First-principles data

Within rev-vdW-DF2, Cu(cyclo[CCHCHCHCH]) adsorbed on Al-terminated θ-CuAl2(001) is found to have a shortest bond from adsorbate Cu to surface Cu of 2.39 Å, a d(Cu_ads–Al_surf), shortest of 2.49 Å, a d(C_ads–Al_surf), shortest of 2.00 Å, a r_max(C–C), adsorbate-internal bonds of 1.45 Å and a longest intra-adsorbate Cu-C bond length of 2.29 Å.